DFT results

Ga2SbAs in I-42d | the study of doping limits (r2SCAN+rVV10, against HSE06's band edges) | p-type pinning energy relative to the VBM -0.88 eV | n-type doping limit below the CBM -0.20 eV